Relaxed structures from a DFT study of a free-standing (001) film of 6 cation layers cut from polar orthorhombic (Pca21) Hf0.5Zr0.5O2; polar axis c, Hf and Zr in alternate planes, at -1.5% biaxial strain, bare, faces named by its polarization as cut

They can include metastable forms, forms that only their symmetry keeps from distorting, and reference structures, such as a clean host or a free molecule. Many lattices were held, and may come from another functional. Learned potentials proposed many of the starting structures, and made any amorphous part.

A film (6 Hf, 24 O and 6 Zr atoms), relaxed in r2SCAN+rVV10:
36
Lattice="4.9625 0 0 -0.0016 5.1701 0 0 0 28.7" pbc="T T F"
O 4.513 1.75 7.003
O 0.488 4.344 7.018
Zr 4.031 3.396 7.975
Hf 0.924 0.811 8.073
O 2.403 2.111 8.866
O 2.529 4.717 8.877
O 4.959 2.233 9.479
O 4.924 4.832 9.488
Hf 3.484 0.915 10.329
Zr 1.451 3.496 10.331
O 2.995 2.698 11.338
O 1.965 0.118 11.366
O 4.44 0.773 12.15
O 0.52 3.361 12.178
Zr 3.901 2.569 13.18
Hf 1.024 5.15 13.186
O 2.425 1.26 14.09
O 2.497 3.865 14.097
O 0.015 1.334 14.603
O 4.906 3.939 14.611
Hf 3.506 0.048 15.515
Zr 1.419 2.63 15.521
O 3.001 1.836 16.522
O 1.958 4.424 16.551
O 4.443 5.077 17.335
O 0.511 2.498 17.361
Zr 3.931 1.698 18.369
Hf 1 4.279 18.371
O 2.443 0.361 19.213
O 2.475 2.96 19.221
O 0.048 0.476 19.824
O 4.882 3.082 19.834
Hf 3.403 4.382 20.627
Zr 1.548 1.795 20.726
O 2.969 0.849 21.683
O 2.029 3.442 21.697
